Ca2Fe2O5 (space group Pbam) by HSE06 hybrid DFT → computed direct gap E_g^dir 3.77 eV
MoSeTe (space group P6_3mc) by HSE06 hybrid DFT → computed direct gap E_g^dir 1.63 eV, computed band gap with SOC 1.12 eV, computed lowest direct energy gap with spin–orbit effects 1.50 eV
C20H13BrO2S (space group P-1) by r2SCAN+rVV10 → computed direct gap E_g^dir 2.75 eV
Ba2InLaO5 (space group Cmc2_1) by HSE06 hybrid DFT → computed direct gap E_g^dir 4.03 eV, computed band gap with SOC 3.82 eV
H2MnO12P4 (space group P2_1/c) by HSE06 hybrid DFT → computed direct gap E_g^dir 5.85 eV
Nd2S2Te (space group P-3m1) by GW (G0W0@r2SCAN) (remark: 4f levels left out) → computed direct gap E_g^dir 3.34 eV, quasi-particle pole strength at the valence band top 0.78, quasiparticle residue at the bottom of the conduction band 0.80, computed band gap with SOC 2.82 eV, computed lowest direct energy gap with spin–orbit effects 3.23 eV
BaBi2Ca2 (space group P-3m1) by HSE06 hybrid DFT → computed direct gap E_g^dir 1.73 eV, computed band gap with SOC 1.18 eV, computed lowest direct energy gap with spin–orbit effects 1.32 eV
AmFr5O6 (space group C2/m) by HSE06 hybrid DFT → computed direct gap E_g^dir 1.95 eV
F3OSb (space group Immm) by HSE06 hybrid DFT → computed direct gap E_g^dir 4.21 eV, computed band gap with SOC 3.76 eV, computed lowest direct energy gap with spin–orbit effects 4.22 eV
LiPaS4Sn (space group Imma) by HSE06 hybrid DFT → computed direct gap E_g^dir 1.46 eV, computed band gap with SOC 1.28 eV, computed lowest direct energy gap with spin–orbit effects 1.30 eV
Cr2O24P6Ti3V (space group P1) by HSE06 hybrid DFT → computed direct gap E_g^dir 1.64 eV
Co3F12Rb2Zn (space group P-1) by HSE06 hybrid DFT → computed direct gap E_g^dir 1.59 eV
AgPuCl6 (space group R-3) by HSE06 hybrid DFT → computed direct gap E_g^dir 1.12 eV
F8Sn2Th (space group C2/m) by HSE06 hybrid DFT → computed direct gap E_g^dir 5.76 eV, computed band gap with SOC 5.49 eV, computed lowest direct energy gap with spin–orbit effects 5.72 eV
InRuF6 (space group R-3) by r2SCAN meta-GGA → computed direct gap E_g^dir 0.88 eV
thortveitite-type scandium pyrogermanate by HSE06 hybrid DFT → computed direct gap E_g^dir 6.36 eV, computed band gap with SOC 6.33 eV